Calculated properties

Crystal & Space group & Case & Functional & Remark & Result \\
\hline
trigonal Ge3C & P3m1 & - & DFT (PBEsol) & - & lowest optical phonon at the zone centre (negative if imaginary) 63.05 cm⁻¹ \\
Pt2GaSb & Pmn21 & (100) surface, 3.8 Å film & WC & - & calculated band gap 0.00 eV \\
FePtPd2Ni4 & P4mm & Al substituting for Pt, 1 in 4 & DFT (r2SCAN) & - & substitution energy -1.48 eV \\
orthorhombic PtSi & Pnma & (100) surface, 13.9 Å film & optB88-vdW & doubtful: it includes the strain energy of another functional's geometry & surface energy 1.65 J/m2 \\
(10-10) hexagonal NbTa5N6 surface & P-62m & 13.5 Å film & DFT (PBE) & - & density of states within about 0.2 eV of the Fermi level 0.360 states/eV per atom \\
rhombohedral In4PAsSb2 & R3m & - & DFT-LDA & doubtful & density of states within about 0.4 eV of the Fermi level 0.068 states/eV per atom \\
(001) PtSn4-type Sn4Ir surface & - & 6.3 Å film & r²SCAN+SOC & doubtful & density of states within about 0.2 eV of the Fermi level 0.824 states/eV per atom \\
hexagonal gallium(II) sulfide & - & isolated sheet, 2 layers & DFT-LDA & - & electron affinity 4.26 eV \\
orthorhombic Zn2MgSe3 & Imm2 & - & TPSS & - & calculated band gap 1.91 eV \\
tetragonal MnNa2K4Cl8 & I4/mmm & - & DFT (r2SCAN) & - & formation energy -2.05 eV/atom \\
GaAlSb2 & R3m & (11-20) surface, 8.8 Å film & HSE06@PBE & - & calculated band gap 1.23 eV \\
orthorhombic Co2Mn2N & Cmmm & C on the N site (C_N), 1 in 5 & DFT (PBEsol) & - & lattice constant a 5.622 Å; lattice constant b 6.402 Å; lattice constant c 2.755 Å; mean distance from the doped site to its 6 nearest neighbours 1.901 Å; change in volume per atom 0.017 % \\
(101) tetragonal BiSc2O4Br surface & P4/mmm & 3.6 Å film & HSEsol & - & calculated band gap 3.36 eV \\
orthorhombic In3AlPAs3 & Amm2 & - & DFT (r2SCAN) & - & calculated band gap 0.89 eV \\
(11-20) rhombohedral ZnLi2 surface & R3m & 10.0 Å film & DFT (PBE) & - & mean distance to the nearest neighbour 2.632 Å; distance between the film's outermost nuclei 9.859 Å; shortest distance between two atoms 2.451 Å \\
InGa5N6 & P3m1 & neutral N vacancy (site 2 of 6), 36-atom cell & DFT (PBEsol) & - & calculated widest gap near the Fermi level 0.826 eV; calculated gap between filled and empty levels 0.000 eV \\